DFT results

Al3O3N glass, reaction Al-N + NH3 → Al-NH2 + H-N of one molecule with one Al-N bond, at one 2.04 Å bond picked for a low transition state, with the attacked Al bonded to 1 O and 3 N, and the leaving N to 4 Al at angles of 107°, 110° and 112° to the bond; rev-vdW-DF2 on r2SCAN+rVV10 geometries (remark: not checked against measurements; a learned potential made the glass; other bonds change too; the search is unsure in glasses with a metal); energy of the unreacted molecule adjacent to the bond vs. the isolated molecule and guest-free glass 1.29 eV
Si4O5N2 glass, reaction Si-O + H2 → Si-H + H-O of one molecule with one Si-O bond, at one 1.62 Å bond picked as typical, with the attacked Si bonded to 3 O and 1 N, and the leaving O to 2 Si at an angle of 124° to the bond; r2SCAN on r2SCAN+rVV10 geometries (remark: not checked against measurements; a learned potential made the glass); energy of the unreacted molecule adjacent to the bond vs. the isolated molecule and guest-free glass 0.04 eV
As2Se3 glass, reaction As-Se + NH3 → As-NH2 + H-Se of one molecule with one As-Se bond, at one 2.5 Å bond picked as typical, with the attacked As bonded to 3 Se, and the leaving Se to 2 As at an angle of 88° to the bond; rev-vdW-DF2 on r2SCAN+rVV10 geometries (remark: not checked against measurements; a learned potential made the glass); energy of the unreacted molecule adjacent to the bond vs. the isolated molecule and guest-free glass 0.05 eV
TiO2 glass, reaction Ti-O + H2S → Ti-SH + H-O of one molecule with one Ti-O bond, at one 1.96 Å bond picked as typical, with the attacked Ti bonded to 6 O, and the leaving O to 3 Ti at angles of 99° and 102° to the bond; rev-vdW-DF2 on r2SCAN+rVV10 geometries (remark: not checked against measurements; a learned potential made the glass; other bonds change too; the search is unsure in glasses with a metal); energy of the unreacted molecule adjacent to the bond vs. the isolated molecule and guest-free glass 2.53 eV
borosilicate glass with an atomic ratio B:Si = 4:15 (modeled as Si30B8O72), reaction B-O + H2 → B-H + H-O of one molecule with one B-O bond, at one 1.37 Å bond picked as typical, with the attacked B bonded to 3 O, and the leaving O to 1 B and 1 Si at an angle of 118° to the bond; rev-vdW-DF2 on r2SCAN+rVV10 geometries (remark: not checked against measurements; the glass is a bond-switching model); energy of the unreacted molecule adjacent to the bond vs. the isolated molecule and guest-free glass 0.56 eV
GeSe glass, reaction Ge-Ge + HCl → Ge-Cl + H-Ge of one molecule with one Ge-Ge bond, at one 2.47 Å bond picked as typical, with the attacked Ge bonded to 2 Se and 2 Ge, and the leaving Ge to 2 Se and 2 Ge at angles of 91°, 102° and 151° to the bond; r2SCAN on r2SCAN+rVV10 geometries (remark: not checked against measurements; a learned potential made the glass); energy of the unreacted molecule adjacent to the bond vs. the isolated molecule and guest-free glass -0.09 eV
HfSiO4 glass, reaction Hf-O + HBr → Hf-Br + H-O of one molecule with one Hf-O bond, at one 2.11 Å bond picked as typical, with the attacked Hf bonded to 6 O, and the leaving O to 1 Si and 2 Hf at angles of 92° and 135° to the bond; PBE0-D3(BJ) on r2SCAN+rVV10 geometries (remark: not checked against measurements; a learned potential made the glass; the search is unsure in glasses with a metal); energy of the unreacted molecule adjacent to the bond vs. the isolated molecule and guest-free glass 1.43 eV
Si46N32C26H28 model of a-SiCN:H at 21 at% H, reaction Si-H + HCl → Si-Cl + H2 of one molecule with one Si-H bond, at one 1.49 Å bond picked as typical, with the attacked Si bonded to 1 H, 1 N and 2 C, and the leaving H to 1 Si; r2SCAN on r2SCAN+rVV10 geometries (remark: not checked against measurements; the glass is a bond-switching model; other bonds change too; this glass's gap and easiest reactions may be those of defects); energy of the unreacted molecule adjacent to the bond vs. the isolated molecule and guest-free glass 1.06 eV
borophosphosilicate glass with a 3:2:14 molar ratio of boron to phosphorus to silicon (model composition Si28B6P4O75), reaction B-O + H2S → B-SH + H-O of one molecule with one B-O bond, at one 1.35 Å bond picked as typical, with the attacked B bonded to 3 O, and the leaving O to 1 B and 1 Si at an angle of 142° to the bond; r2SCAN+rVV10 (remark: not checked against measurements; the glass is a bond-switching model); energy of the unreacted molecule adjacent to the bond vs. the isolated molecule and guest-free glass -0.16 eV
hydrogenated amorphous silicon, with 10% H (modelled as H12Si108), reaction Si-H + CH3OH → Si-OCH3 + H2 of one molecule with one Si-H bond, at one 1.5 Å bond picked for a low transition state, with the attacked Si bonded to H at 1.50, Si at 2.35, Si at 2.45 and Si at 2.49 Å, and the leaving H to 1 Si; rev-vdW-DF2 on r2SCAN+rVV10 geometries (remark: not checked against measurements; a learned potential made the glass; some cells of the glass have a lower form; counted from a lower form of the glass); energy of the unreacted molecule adjacent to the bond vs. the isolated molecule and guest-free glass -0.42 eV
InGaZnO4 glass, reaction Zn-O + H2S → Zn-SH + H-O of one molecule with one Zn-O bond, at one 1.92 Å bond picked as typical, with the attacked Zn bonded to 4 O, and the leaving O to 1 Ga, 1 Zn and 1 In at angles of 110° and 113° to the bond; r2SCAN on r2SCAN+rVV10 geometries (remark: not checked against measurements; a learned potential made the glass; other bonds change too; the search is unsure in glasses with a metal); energy of the unreacted molecule adjacent to the bond vs. the isolated molecule and guest-free glass 4.16 eV